formula  space group  system  functional  tensile surface stress averaged over directions [N/m]
MgAu2Ga(0001) slab  P6_3/mmc, #194  terminated by half a plane of Mg over Au  r²SCAN  0.5
CaPdIn4  Cmcm  (100) surface, ending in CaPdIn4 over CaPdIn4  r²SCAN  1.2
EuAl2Ge2(0001) slab  P-3m1, #164  terminated by Al over Ge  r²SCAN  0.4
SrPtSi(100) slab  P2_13, #198  terminated by Pt over Sr  r²SCAN  0.4
Sr13Si14O  C2/m  (100) surface, ending in 2 Sr over Sr  r²SCAN  0.8
BaMgZn2Al(112) slab  I-4m2, #119  terminated by Zn over BaMgAl  r²SCAN  0.4
DyScSb  P4/nmm  (101) surface, ending in Sb over Sc  r²SCAN+rVV10  1.3
Ta2V2C3(100) slab  C2/m, #12  terminated by half a plane of C over Ta  r²SCAN  1.8
Ti4CrC5(10-11) slab  R-3m, #166  terminated by half a plane of Ti over half a plane of C, Ti, C, half a plane of Ti and C  r²SCAN  -2.7
VO(S2O7)(SO4)  P-1, #2  (01-1) facet, terminated by O over 2 O, S, O, VO, O, O, O and S  r²SCAN+rVV10  0.1
CaPdBN(001) slab  P4/nmm, #129  terminated by CaN over B  r²SCAN  1.8
NbV2B4(112) slab  Immm, #71  terminated by B over VB  r²SCAN  3.4
NiNb3S6(10-10) slab  P6_322, #182  terminated by half a plane of Nb2S4 over NiNb2S4  r²SCAN  0.1
paracostibite CoSbS(001) slab  -  terminated by S over Co  r²SCAN  0.3
Bi3S4(001) slab  C2/m, #12  terminated by half a plane of S over half a plane of Bi, half a plane of S and Bi  r²SCAN+rVV10  0.5
BaFe2Al9(0001) slab  P6/mmm, #191  terminated by half a plane of Al over BaFe2Al3  r²SCAN  0.7
6-MnP4(010) slab  -  terminated by half a plane of P over P  r²SCAN  1.6
AgAsS(010) slab  Pnma, #62  terminated by AgAsS over AgAsS  r²SCAN  0.6
CaSc4Pd5(001) slab  P4/mmm, #123  terminated by half a plane of Ca over Pd  r²SCAN  1.5
TiPt8  I4/mmm  (100) surface, ending in 3 Pt over TiPt2  r²SCAN  3.0
Na2AuBi(310) slab  Cmcm, #63  terminated by Na over Bi, Na and 2 Au  r²SCAN+rVV10  0.4
NiAs-type MnSb(0001) slab  -  terminated by half a plane of Mn over Sb  r²SCAN  0.7
Ba2SrIrO6(20-1) slab  C2/m, #12  terminated by half a plane of Sr over BaO2  r²SCAN  1.7
Y3Pd4(11-20) slab  R-3, #148  terminated by Pd over Y  r²SCAN  1.1